Computed values

WHfSi3C5 (P3m1) by PET-OMat-S (machine-learned potential) → K_0 185 GPa
trigonal Mg₂TiS₄ (magnesium titanium sulfide) (P3̄m1) by GGA-PBEsol → K_0 55 GPa
tetragonal SnHgCuAuTe₄ (I4̄) by SevenNet-0 (machine-learned potential) → K_0 41 GPa
rhombohedral MgHf₂C (magnesium hafnium carbide) (R3m) by SevenNet-0 (machine-learned potential) → K_0 91 GPa
hexagonal ordered Hg₀.₅Zn₀.₅S (P6₃mc) by DFT-LDA → K_0 73 GPa
tetragonal Nb-Co-Al compound NbCo₃Al₂ (P4/mmm) by SevenNet-0 (machine-learned potential) → K_0 197 GPa
tetragonal Pt-Ni-Cu-Ti compound PtNi₂CuTi₄ (P4mm) by MACE-MPA-0 (machine-learned potential) → K_0 140 GPa
rhombohedral CoB₂PbO₆ (R3̄) by PET-OMat-S (machine-learned potential) → K_0 118 GPa
tetragonal ordered Mg₀.₂₅Zn₀.₇₅Ni (P4/mmm) by GGA-PBEsol → K_0 149 GPa
cubic Nb-Mo-Ru-Ni compound NbMoRuNi (F4̄3m) by PET-OMat-S (machine-learned potential) → K_0 211 GPa
orthorhombic V-Al compound V₂Al (Cmcm) by PET-OMat-S (machine-learned potential) → K_0 149 GPa
LaAgZn2 (Fm-3m) by HSE → K_0 62 GPa
orthorhombic Ba-Ag-Al-Ga compound BaAgAlGa₂ (Imm2) by SevenNet-l3i5 (machine-learned potential) → K_0 50 GPa
CdSe (P63/mmc) by GGA-PBEsol → K_0 71 GPa [experiment: CdSe (P63mc): bulk modulus = 55 GPa]
TiWCo6 (Fm-3m) by GGA-PBEsol → K_0 277 GPa
tetragonal Zr₂Mn₂CSi₂ (I4/mmm) by SevenNet-l3i5 (machine-learned potential) → K_0 141 GPa